InB4PSb4 [I-4]
functional: DFT-r2SCAN
average volume per atom: 19.1 Å³ per atom

Ca3In3Si2TaO14 [P321]
functional: DFT-r2SCAN
average volume per atom: 13.6 Å³ per atom

Cs3Rb3Bi2 [P3m1]
functional: DFT-PBEsol
average volume per atom: 52.6 Å³ per atom

Pd3In2 [P-3m1]
functional: DFT-r2SCAN
average volume per atom: 18.9 Å³ per atom

Mg2Pt9Ru [P4/mmm]
functional: DFT-PBEsol
average volume per atom: 14.8 Å³ per atom

PtCo2Ni9 [P4/mmm], pressure: 4 GPa
functional: DFT-PBEsol
average volume per atom: 10.7 Å³ per atom

CoPt2Pd [P4/mmm]
functional: EAM (force field)
average volume per atom: 13.8 Å³ per atom

Ca2LiGa3Al4 [P-4m2]
functional: mBEEF
average volume per atom: 19.9 Å³ per atom